{"formula": "AlB2-type CaSi2", "sg": "P6/mmm", "case": "at 2.5 GPa", "xc": "r2SCAN", "minimum optical phonon frequency ω_min at the Γ point (imaginary modes negative) [cm⁻¹]": -32.64}
{"formula": "BaHfSb2", "sg": "R-3m", "case": "constrained to the BaHfAs2 lattice", "xc": "r2SCAN", "minimum optical phonon frequency ω_min at the Γ point (imaginary modes negative) [cm⁻¹]": 112.3}